HfLi2Nb6O11 (P-3m1) by r²SCAN0 -> calculated bandgap 1.93 eV